DFT results

1. amorphous SiO2/largely crystalline HfO2 with a mixed oxide layer of 75% In and 25% Ti: r²SCAN (remark: a learned potential made the glass) ΔVt -0.043 V, increase in total thickness (Δd) 2.381 Å, (E − E_crystalline oxide) per cation 0.314 eV
2. amorphous SiO2/largely crystalline HfO2 with a mixed oxide layer of 75% Sc and 25% Zr: r²SCAN (remark: a learned potential made the glass) ΔVt -0.124 V, increase in total thickness (Δd) 2.226 Å, (E − E_crystalline oxide) per cation 0.237 eV
3. amorphous SiO2/largely crystalline HfO2 with a mixed oxide layer of 75% Gd and 25% Lu: r²SCAN (remark: a learned potential made the glass) ΔVt -0.464 V, increase in total thickness (Δd) 2.630 Å, (E − E_crystalline oxide) per cation -0.035 eV
4. amorphous SiO2/largely crystalline HfO2 with an oxide layer of 75% Tb and 25% Y: r²SCAN (remark: a learned potential made the glass) ΔVt -0.450 V, increase in total thickness (Δd) 2.574 Å, (E − E_crystalline oxide) per cation -0.132 eV
5. amorphous SiO2/largely crystalline HfO2 with an oxide layer of 50% Ta and 50% Y: r²SCAN (remark: a learned potential made the glass) ΔVt -0.255 V, increase in total thickness (Δd) 2.939 Å, (E − E_crystalline oxide) per cation -0.049 eV
6. amorphous SiO2/largely crystalline HfO2 with an oxide layer of 75% Sr and 25% Ho: r²SCAN (remark: a learned potential made the glass) ΔVt -0.954 V, increase in total thickness (Δd) 2.473 Å, (E − E_crystalline oxide) per cation -0.839 eV
7. amorphous SiO2/largely crystalline HfO2 with a mixed oxide layer of 50% Mo and 50% Pm: r²SCAN (remark: a learned potential made the glass) ΔVt -0.366 V, increase in total thickness (Δd) 3.534 Å, (E − E_crystalline oxide) per cation -0.375 eV
8. amorphous SiO2/largely crystalline HfO2 with a mixed oxide layer of 50% Ba and 50% Nb: r²SCAN (remark: a learned potential made the glass) ΔVt -0.804 V, increase in total thickness (Δd) 3.203 Å, (E − E_crystalline oxide) per cation -1.066 eV
9. amorphous SiO2/largely crystalline HfO2 with an oxide layer of 50% Ge and 50% Rb, at 3.6×10¹⁴ cations/cm²: r²SCAN (remark: a learned potential made the glass; this method failed its lab check) ΔVt -0.811 V, increase in total thickness (Δd) 1.475 Å, (E − E_crystalline oxide) per cation -1.129 eV
10. amorphous SiO2/largely crystalline HfO2 with a mixed oxide layer of 50% Dy and 50% Pr: r²SCAN (remark: a learned potential made the glass) ΔVt -0.549 V, increase in total thickness (Δd) 2.633 Å, (E − E_crystalline oxide) per cation -0.267 eV
11. amorphous SiO2/largely crystalline HfO2 with an oxide layer of 75% Tb and 25% P: r²SCAN (remark: a learned potential made the glass) ΔVt -0.314 V, increase in total thickness (Δd) 2.871 Å, (E − E_crystalline oxide) per cation -0.398 eV
12. amorphous SiO2/largely crystalline HfO2 with an oxide layer of 50% Ca and 50% Ta: r²SCAN (remark: a learned potential made the glass) ΔVt -0.554 V, increase in total thickness (Δd) 2.714 Å, (E − E_crystalline oxide) per cation -0.331 eV
13. amorphous SiO2/largely crystalline HfO2 with a mixed oxide layer of 75% Ac and 25% Ga: r²SCAN (remark: a learned potential made the glass) ΔVt -0.491 V, increase in total thickness (Δd) 3.021 Å, (E − E_crystalline oxide) per cation -0.549 eV
14. amorphous SiO2/largely crystalline HfO2 with a mixed oxide layer of 75% Yb and 25% Ti: r²SCAN (remark: a learned potential made the glass) ΔVt -0.137 V, increase in total thickness (Δd) 2.450 Å, (E − E_crystalline oxide) per cation 0.196 eV
15. amorphous SiO2/largely crystalline HfO2 with a mixed oxide layer of 75% In and 25% La: r²SCAN (remark: a learned potential made the glass) ΔVt -0.252 V, increase in total thickness (Δd) 2.495 Å, (E − E_crystalline oxide) per cation 0.104 eV
16. amorphous SiO2/largely crystalline HfO2 with a mixed oxide layer of 75% Al and 25% Pb: r²SCAN (remark: a learned potential made the glass) ΔVt -0.208 V, increase in total thickness (Δd) 2.216 Å, (E − E_crystalline oxide) per cation 0.149 eV